Computed values

According to OFR2, a Cd_Sb center (4-fold site) in Cu4Ba2AsSb3 in No. 21 (1 out of 9) has a density of states within about 0.4 eV of the Fermi level of 0.348 states/eV per atom.
According to WC, the (100) surface plane of silver antimony disulfide (AgSbS2) in No. 99 (film 5.5 angstroms in thickness) (remark: doubtful: it includes the strain energy of another functional's geometry) has a surface energy of 0.19 J/m2.
At the r2SCAN meta-GGA level, Se substituting for Cl (next to 1 V) in K2VCl3F in Immm (1 in 15) (remark: not the ground state) shows a substitution energy of 1.87 eV.
At the DFT (PBEsol) level, the (101) surface of HfSb2 in I4/mcm (9.0 Å film) shows a density of states within about 0.2 eV of the Fermi level of 0.390 states/eV per atom.
At the TASK level, AlNb4C3 in No. 194 shows a density of states within about 0.4 eV of the Fermi level of 0.290 states/eV per atom.
At the MGGAC level, a thin film exposing the (10-11) face of In2Ti3 (slab thickness ca. 8 Å, Miller indices {411} in the underlying cubic lattice, Tl substitution at the outermost In positions) (remark: doubtful) shows a work function of 4.21 eV.
According to DFT (PBEsol), W2Re3Ta2 in No. 8 has a volume of 15.7 Å³/atom.
According to HISS+SOC, the (100) surface plane of copper indium ditelluride (CuInTe2) in No. 31 (film 4.4 angstroms in thickness) (remark: doubtful: it includes the strain energy of another functional's geometry) has a surface energy of 0.24 J/m2.
According to HSE06 hybrid DFT, a neutral O vacancy (site 2 of 3) in MgNi2O4 in C2/m (28-atom cell) has a density of states within about 0.4 eV of the Fermi level of 0.019 states/eV per atom, a net spin moment of the cell of 8 μB and a largest spin moment on one atom of 1.681 μB.
At the HSE06 hybrid DFT level, a Pb_In center (site 1 of 2) in In2Sc3Y3N8 in No. 6 (1 out of 4) shows a calculated widest gap near the Fermi level of 0.946 eV and a calculated gap between filled and empty levels of 0.000 eV.
According to DFT (PBEsol), Nb2LaKO6 (100) in No. 121 (film 5.6 angstroms in thickness) has a work function of 2.99 eV.
According to r2SCAN+D3(BJ), SnAu2Ba2 (100) in No. 71 (film 9.5 angstroms in thickness) has a surface energy of 0.74 J/m2.